Computed values

crystal  space group  case  functional  remark  result
clean molybdenum (110) surface  -  reaction TiCl4 → TiCl3* + Cl* (dissociative adsorption), in-plane supercell area 1.12 nm²  rev-vdW-DF2//r2SCAN+rVV10  not checked against measurements; the path is probably at a poor site  energy change on going from the separated reactants to the product -3.23 eV
a free-standing (111) film of 5 cation layers cut from monoclinic (P21/c) Hf0.5Zr0.5O2  -  Hf and Zr in alternate planes, at +3% biaxial strain, bare  r2SCAN+rVV10  not checked against measurements  surface energy (mean of both faces, relative to the equally strained crystal) 1.73 J m⁻²; energy difference ΔE relative to the undeformed monoclinic (P21/c) bulk crystal 620.2 meV per cation; E_rel of the parent bulk at equal strain (ref. unstrained bulk m-phase, P21/c) 59.9 meV per cation; abs(E_vac(top face) − E_vac(bottom face)) 0.02 eV
SiHN(CH3)2* dissociation into N(CH3)2* and SiH* on W(110)  -  -  r2SCAN+rVV10//rev-vdW-DF2  not checked against measurements  ΔE_rxn (species adsorbed separately) -0.50 eV
polar orthorhombic (Pca21) HfO2 with Gd on 3.12% of the cation sites and Ta on 3.12% of the cation sites  -  stress-free, one quasi-random Hf30GdTaO64 cell, single domain, axis 1 the long one and 3 along the polarization as counted from fluorite  r2SCAN+rVV10  not checked against measurements  e33 piezoelectric coefficient -1.45 C/m²; e31 piezoelectric coefficient -1.67 C/m²; e32 piezoelectric coefficient -1.48 C/m²; e15 piezoelectric coefficient -0.24 C/m²; e24 piezoelectric coefficient 0.66 C/m²
the aqueous equilibrium [SnCl2(H2O)4]²⁺ + Cl⁻ ⇌ [SnCl3(H2O)3]⁺ + H2O  -  -  r2SCAN-D4/SMD//B3LYP-D4 with no outer waters  the same calculation in ωB97M-V/SMD missed its lab check; the method's mean absolute error on like measurements is 8.8 log units  log₁₀ K_bind (25 °C) 18.2
Ga-doped Si3Ge (P-4m2, 1.5×10²¹ cm⁻³, 4.17% of Si sites substituted)  -  ordered alloy, periodic array of neutral dopants, site beside 2 Si and 2 Ge, at the undoped r2SCAN lattice, site symmetry mm2, no spin-orbit coupling  LAK on r2SCAN geometries  the same calculation in HSE06 missed its lab check; another form is close in energy, and other methods may prefer it  rigid-band optical mass of the undoped host at the same hole density 0.389 m_e; unscreened plasma energy of the undoped host in the rigid-band approximation at the same hole concentration 2.31 eV
saturated AlN(10-10) with one Al–NH2 bond per topmost Al and one N–H bond per topmost N  -  band of the N-C stretch of CH3 bonded to N (the 3rd highest in wavenumber of 3 such; 2 modes per cell) at the reacting site after the step N-H* + Hf(NEtMe)4 → N-Hf(NEtMe)3* + HNEtMe, 0.9 nm² per periodic cell  DFT (PBEsol)  the product may have lower forms  intensity-weighted mean harmonic frequency 987 cm-1
F-43m InAs host with sulfur incorporated at 1.56% of the arsenic lattice positions (2.8×10²⁰ cm⁻³)  -  neutral dopant superlattice, r2SCAN+rVV10 cell parameters of the undoped host  r2SCAN meta-GGA  not checked against measurements  difference in Fermi level depth in the conduction band (with SOC minus without, undoped host, rigid bands, equal electron count) -0.001 eV
pair of neutral Se and Tl atoms in vacuum  -  lowest electronic state found, relative to the separated-atom limit  scalar-relativistic r2SCAN  not checked against measurements; lacks spin-orbit coupling, which matters here  interatomic potential at 1.1 Å 146.2 eV; interatomic potential at 1.2 Å 92.97 eV; interatomic potential at 1.3 Å 59.52 eV; interatomic potential at 1.4 Å 37.99 eV; interatomic potential at 1.5 Å 23.86 eV; interatomic potential at 1.6 Å 14.47 eV
rhodium monosilicide  Pnma, #62  0.2 at% Si above stoichiometry  RPBE + transition-state theory with r2SCAN vibrations  the same calculation in r2SCAN missed its lab check on diffusion in compounds; a lower path may exist  activation energy for net-transport (not tracer) diffusion of Si along the b axis at 300 °C 1.82 eV; log₁₀ of the b-axis Si diffusivity for net mass transport (not the tracer diffusivity) in cm²/s at 100 °C -27.3; log₁₀ of the b-axis Si diffusivity for net mass transport (not the tracer diffusivity) in cm²/s at 300 °C -18.7; log₁₀ of the b-axis Si diffusivity for net mass transport (not the tracer diffusivity) in cm²/s at 400 °C -16.3
gas-phase dissociative ionization e⁻ + InCl2(SMe) → InCl2 + SMe⁺ + 2 e⁻  -  -  r2SCAN-D4//ωB97X-D3(BJ)  not checked against measurements  thermodynamic energy threshold E_thr at 0 K 11.73 eV
the gas-phase silylation Zn(C2H5)2 + SiHCl3 → Zn(SiCl3)(C2H5) + C2H6  -  -  ωB97X-D3(BJ)  -  length of the first reactant's zinc–carbon bond undergoing reaction 1.96 Å; MBO of the reacting Zn–C bond in reactant 1 0.97; Zn Hirshfeld charge (first reactant) 0.48 e; length of the hydrogen–silicon bond that reacts in the second reactant 1.47 Å; Mayer bond index for the H-Si bond that reacts in the second reactant 0.94